{"formula": "Mn3Sn", "sg": "Pm-3m", "case": "(1 0 0) facet", "xc": "r2SCAN", "surface formation energy [J m-2]": 1.30}
{"formula": "Na2WS4", "sg": "Fd-3m", "case": "(1 1 1) facet", "xc": "r2SCAN", "surface formation energy [J m-2]": 0.29}
{"formula": "PbGe2O6", "sg": "P321", "case": "(03-32) facet", "xc": "r2SCAN", "surface formation energy [J m-2]": 1.26}
{"formula": "Mn2TiSn", "sg": "Fm-3m", "case": "(110) surface", "xc": "r2SCAN", "surface formation energy [J m-2]": 1.35}
{"formula": "Pb3Os2O8", "sg": "P2/m", "case": "(0 1 0) facet", "xc": "r2SCAN", "remark": "may be polar", "surface formation energy [J m-2]": 0.44}
{"formula": "VSCl", "sg": "C2/m", "case": "(2 0 1) facet", "xc": "r2SCAN+rVV10", "surface formation energy [J m-2]": 0.31}
{"formula": "AgBiF4", "sg": "I41/amd", "case": "(1 0 1) facet", "xc": "r2SCAN", "surface formation energy [J m-2]": 0.44}
{"formula": "Ti2Mn3Al", "sg": "P63/mmc", "case": "(10-12) facet, NSP calculation", "xc": "PBEsol", "surface formation energy [J m-2]": 2.91}
{"formula": "FeSc2AlO6", "sg": "P-6m2", "case": "(10-13) facet", "xc": "r2SCAN+U", "surface formation energy [J m-2]": 1.56}
{"formula": "silver selenite (Ag2SeO3)", "sg": "P21/c", "case": "(1 1 0) facet", "xc": "r2SCAN", "surface formation energy [J m-2]": 0.35}
{"formula": "Ti2MnC2H", "sg": "P4/nmm", "case": "(1 1 2) facet", "xc": "r2SCAN", "surface formation energy [J m-2]": 1.73}
{"formula": "SrYMgZr2N5", "sg": "R3m", "case": "(11-20) facet", "xc": "r2SCAN", "surface formation energy [J m-2]": 2.01}
{"formula": "CaCdO2", "sg": "P4/mmm", "case": "(0 0 1) facet", "xc": "r2SCAN", "surface formation energy [J m-2]": 0.81}
{"formula": "TaNb4Fe4Si4", "sg": "I4/m", "case": "(3 1 0) facet", "xc": "r2SCAN", "surface formation energy [J m-2]": 2.67}
{"formula": "W2CoB2", "sg": "P4/mbm", "case": "(1 0 0) facet, NSP calculation", "xc": "r2SCAN", "surface formation energy [J m-2]": 3.31}
{"formula": "La4Sb3As", "sg": "Pm-3m", "case": "(100) surface", "xc": "r2SCAN+rVV10", "surface formation energy [J m-2]": 0.67}
{"formula": "CrTc2O2F7", "sg": "C2/c", "case": "(2 1 1) facet", "xc": "r2SCAN+U", "surface formation energy [J m-2]": 1.16}
{"formula": "BeCN2", "sg": "Pc", "case": "(1 0 1) facet", "xc": "r2SCAN", "surface formation energy [J m-2]": 1.00}
{"formula": "AlPO4", "sg": "P6422", "case": "(10-11) surface", "xc": "r2SCAN", "surface formation energy [J m-2]": 1.30}
{"formula": "arsenic trioxide (As2O3)", "sg": "Cc", "case": "(0 1 0) facet", "xc": "r2SCAN+rVV10", "surface formation energy [J m-2]": 0.12}
{"formula": "GaSn3Sb", "sg": "C2/m", "case": "(31-1) surface", "xc": "r2SCAN+rVV10", "surface formation energy [J m-2]": 0.75}
{"formula": "Li2NiMo3N6", "sg": "P63/mcm", "case": "(11-22) facet", "xc": "r2SCAN", "surface formation energy [J m-2]": 1.75}
{"formula": "ZrNb2Fe4Co", "sg": "R3m", "case": "(21-31) facet", "xc": "r2SCAN", "surface formation energy [J m-2]": 2.58}
{"formula": "NaBiO2", "sg": "C2/c", "case": "(1 1 0) facet", "xc": "r2SCAN", "surface formation energy [J m-2]": 0.37}